* CaZnSiGeN<sub>4</sub> (I-4), (001)-plane biaxial strain: +1%: DFT-PBEsol E(ε) − E(0) 0.797 meV per atom, average in-plane stress (tensile positive) 1.055 GPa
* SmMnGa (P4/nmm): MACE-MPA-0 (machine-learned potential) bulk modulus B 50 GPa
* Si<sub>5</sub>C (Fmmm): GFN1-xTB (tight binding) density of states within about 0.4 eV of the Fermi energy 0.293 states/eV per atom
* Cu9In2Ge (P4/mmm), +2% biaxial strain in the (110) plane: r2SCAN+SOC calculated VBM–CBM gap 0.00 eV
* Rb2LaLuTe4 (P2/m): DFT (r2SCAN) average nearest-neighbor distance at the 6-coordinate Lu site 3.095 Å
* C<sub>3</sub>H<sub>12</sub>GaN (R3m): rev-vdW-DF2 calculated VBM–CBM gap 5.48 eV
* body-centered tetragonal NbO<sub>2</sub> (I4<sub>1</sub>/a), +1.2% [001]/[110] shear strain: MACE-MPA-0 (machine-learned potential) E(ε) − E(0) 0.390 meV per atom, shearing stress 0.851 GPa
* La<sub>2</sub>PtP<sub>2</sub> (P6<sub>3</sub>/mmc): SevenNet-l3i5 (machine-learned potential) shear modulus (VRH average) 27.20 GPa, modulus of elasticity (Hill average) 74.21 GPa, elastic stiffness constant C<sub>11</sub> 135.5 GPa, elastic stiffness constant C<sub>12</sub> 95.17 GPa, elastic stiffness constant C<sub>13</sub> 66.43 GPa, elastic stiffness constant C<sub>33</sub> 108.4 GPa
* InGa<sub>2</sub>Al<sub>3</sub>As<sub>6</sub> (P3m1): DFT-PBEsol bulk modulus B 68 GPa
* Hf4TiSe5Te5 (P3m1), -1.5% uniaxial strain along [1-100]: hybrid DFT (HSE06) density of states within about 0.4 eV of the Fermi energy 0.178 states/eV per atom
* CrFe<sub>2</sub>S<sub>4</sub> (P-1): DFT (r2SCAN) (remark: doubtful: it includes the strain energy of another functional's geometry) enthalpy of formation -0.48 eV atom⁻¹
* ordered In<sub>0.6</sub>Al<sub>0.4</sub>Sb<sub>0.4</sub>As<sub>0.6</sub> (Imm2): hybrid DFT (HSE06) calculated VBM–CBM gap 0.66 eV
* α-IrSn<sub>4</sub>: PET-OMat-S (machine-learned potential) shear modulus (VRH average) 31.58 GPa, modulus of elasticity (Hill average) 82.64 GPa, elastic stiffness constant C<sub>11</sub> 104.9 GPa, elastic stiffness constant C<sub>12</sub> 52.48 GPa, elastic stiffness constant C<sub>13</sub> 52.11 GPa, elastic stiffness constant C<sub>33</sub> 125.4 GPa
* ordered Hf<sub>1.5</sub>Zr<sub>0.5</sub>OTe (P3m1): MACE-MPA-0 (machine-learned potential) bulk modulus B 132 GPa
* AgIn<sub>2</sub>F<sub>7</sub> (R-3m), -0.75% uniaxial deformation along [0001]: DFT (r2SCAN) E(ε) − E(0) 0.369 meV per atom, stress along the uniaxial loading direction (positive for tension) -0.825 GPa
* SrAu2Ga2 (Fddd): optB88-vdW (remark: doubtful: it includes the strain energy of another functional's geometry) enthalpy of formation -0.52 eV atom⁻¹